DFT results

Compound  Case  Functional  Remark  C_Q (e²qQ/h) of ¹⁷O [MHz]
reduced-density amorphous InGaZnO₄ (ρ = 5.24 g cm⁻³)  O atom (bonded to 1 In and 2 Zn; 3.61 Å from the defect) at an O vacancy (charge +2; the missing O was bonded to 1 Ga and 3 Zn; nearest metals Zn at 1.8 Å, Ga at 2.0 Å, Zn at 2.8 Å, Zn at 2.8 Å and In at 3.5 Å)  LAK on r2SCAN geometries  such values missed their lab check; a learned potential made the glass; includes a lasting rearrangement of the glass  3.14